Calculated properties

Si–H bond cleavage in the silicon cluster model Si(SiH3)3-H by OH⁻ in aqueous solution, no further explicit waters, etchant at 1 mol/L, associative path; LC-ωPBE-D3(BJ)/SMD//B3LYP-D4 (remark: this method missed its lab check; no saddle was found, so a constrained structure stands in for it; with so few waters the separated reactants lie too high, so the etchant seems too reactive); Gibbs free energy change at 25 °C from the separated reactants to transition state 1 (Si-O bond-forming step) 34.1 kJ/mol
the aqueous cleavage of the Si-Ge bond of SiF3-Ge(GeH3)3 (a cluster model of SiGe) by HF2⁻, 3 further explicit waters, etchant at 1 mol/L, associative path; r2SCAN-D4/SMD//B3LYP-D4 (remark: this method missed its lab check; no saddle was found, so a constrained structure stands in for it); Gibbs free energy change at 25 °C from the separated reactants to transition state 1 (Si-F bond-forming step) 29.5 kJ/mol
aqueous Ge-O scission with HF2⁻ as the etching species (Ge(OH)F2-OGe(OH)3 cluster for GeO2), 3 further explicit waters, etchant at 1 mol/L, associative path; ωB97M-V/C-PCM//B3LYP-D4 (remark: this method missed its lab check; no saddle was found, so a constrained structure stands in for it); Gibbs free energy change at 25 °C from the separated reactants to transition state 1 (Ge-O bond-forming step) 5.7 kJ/mol
aqueous Ge-O scission with F⁻ as the etching species (Ge(OH)-OGeOH cluster for GeO), 3 further explicit waters, etchant at 1 mol/L, associative path; LC-ωPBE-D3(BJ)/SMD//B3LYP-D4 (remark: this method missed its lab check; no saddle was found, so a constrained structure stands in for it; in ωB97M-V/SMD it lies below a neighboring minimum, so is no barrier from that side); Gibbs free energy change at 25 °C from the separated reactants to transition state 1 (Ge-O bond-forming step) 25.0 kJ/mol